DFT results

At the HISS level, MgSnO2 (space group Imma) shows a computed VBM–CBM gap of 2.73 eV.